Simulation summary

1. wurtzite ZnO (P63mc), interstitial Ni, charge +2, 2 unpaired electrons, no free-carrier scattering, averaged over directions: r2SCAN + T-matrix and Boltzmann transport (remark: this method missed its lab check on dopants that give free carriers; the defect's scattering is probably a little low; leaves out scattering by the defect's spin or reorientation) lattice heat conductivity for 1 × 10¹⁷ defects per cubic centimetre at room temperature 48.0 W/m-K, lattice thermal conductivity at room temperature for a defect concentration of 1 × 10¹⁸ cm⁻³ 47.6 W/m-K, κ_ph (T = 300 K, n_def = 1 × 10¹⁹ cm⁻³) 43.9 W/m-K, κ_L at room temperature with 1 × 10²⁰ defects/cm³ 28.9 W/m-K, phononic thermal conductivity at room temperature with 1 × 10²¹ defects per cubic centimetre 11.8 W/m-K
2. c-In2O3, P interstitial defect, +5 charge state, excluding phonon scattering by free carriers: r2SCAN + T-matrix and Boltzmann transport (remark: this method missed its lab check on dopants that give free carriers; the defect's scattering is probably a little low; rough, as it's largely extrapolated to long waves; rough, as an atom is too loosely held to be harmonic) phononic thermal conductivity at room temperature with 1 × 10²¹ defects per cubic centimetre 2.18 W/m-K
3. corundum-type Ga2O3, B incorporated on the Ga sublattice, 1E20 defects/cm3 of charge +4, B relaxes away from the ideal site, phonon scattering by carriers not included: HSE06 (partly with r2SCAN force constants) + T-matrix and Boltzmann transport (remark: the same calculation in r2SCAN missed its lab check on dopants that give free carriers; the defect's scattering is probably a little low; rough, as an atom is too loosely held to be harmonic) 300 K lattice thermal conductivity k_⊥c 8.03 W/m-K, lattice contribution to the thermal conductivity in the c direction at room temperature 9.33 W/m-K
4. corundum (Al2O3), Zr incorporated on the Al sublattice, charge state 0, 1 unpaired electron, isotropic average: HSE06 (partly with r2SCAN force constants) + T-matrix and Boltzmann transport (remark: the same calculation in r2SCAN missed its lab check; leaves out scattering by the defect's spin or reorientation) lattice heat conductivity for 1 × 10¹⁷ defects per cubic centimetre at room temperature 37.3 W/m-K, lattice thermal conductivity at room temperature for a defect concentration of 1 × 10¹⁸ cm⁻³ 37.1 W/m-K, κ_ph (T = 300 K, n_def = 1 × 10¹⁹ cm⁻³) 35.1 W/m-K, κ_L at room temperature with 1 × 10²⁰ defects/cm³ 26.3 W/m-K, phononic thermal conductivity at room temperature with 1 × 10²¹ defects per cubic centimetre 12.4 W/m-K